| Compound | Case | Functional | Remark | Initial-state contribution to the Zn 1s binding energy shift from the average over Zn atoms in the defect-free film [eV] | Initial-state zinc 1s core-electron binding energy minus that of the same atom without the defect [eV] |
|---|---|---|---|---|---|
| amorphous In-Zn oxide (In:Zn = 1:5) | Zn atom (bonded to 4 O; 3.22 Å from the defect) at interstitial H (charge -1; as H on metal; nearest metals Zn at 1.7 Å, In at 1.9 Å, Zn at 2.7 Å, Zn at 2.8 Å and Zn at 3.0 Å) | DFT-r2SCAN | not checked against measurements; a learned potential made the glass; usually not the lowest form at this charge; includes a lasting rearrangement of the glass; without the cell's charged background, about 0.2 eV higher per unit of positive charge; with the core hole its sign may differ | -0.25 | 0.04 |
| amorphous In-Zn mixed oxide with a molar In-to-Zn ratio of 1:3 | Zn atom (bonded to 3 O; to 4 O without the defect; 1.78 Å from the defect) at an O vacancy (charge 0; the missing O was bonded to 1 In and 3 Zn; nearest metals Zn at 1.6 Å, Zn at 1.8 Å, Zn at 1.8 Å, In at 2.6 Å and Zn at 3.1 Å) | DFT-r2SCAN | not checked against measurements; a learned potential made the glass; with the core hole its sign may differ | 0.85 | 0.62 |
| amorphous In-Ga-Zn-O (In:Ga:Zn = 1:3:6) | Zn atom (bonded to 4 O; 2.62 Å from the defect) at interstitial H (charge -1; as a hydroxyl; nearest metals Zn at 2.6 Å, Zn at 2.6 Å, Zn at 2.6 Å, Ga at 2.6 Å and Zn at 2.8 Å) | DFT-r2SCAN | not checked against measurements; a learned potential made the glass; it may ionize in a larger cell; metals trap two of the electrons, and in HSE06 such forms are almost never as stable as charge +1; includes a lasting rearrangement of the glass; without the cell's charged background, about 0.2 eV higher per unit of positive charge; with the core hole its sign may differ | 0.42 | 0.12 |
| amorphous Ga-Zn mixed oxide with a molar Ga-to-Zn ratio of 1:5 | Zn atom (bonded to 4 O; 3.39 Å from the defect) at interstitial H (charge -1; as a hydroxyl; nearest metals Zn at 2.4 Å, Zn at 2.5 Å, Zn at 2.5 Å, Zn at 2.8 Å and Zn at 3.1 Å) | DFT-r2SCAN | not checked against measurements; a learned potential made the glass; it may ionize in a larger cell; metals trap two of the electrons, and in HSE06 such forms are almost never as stable as charge +1; without the cell's charged background, about 0.2 eV higher per unit of positive charge; with the core hole its sign may differ | 0.06 | -0.03 |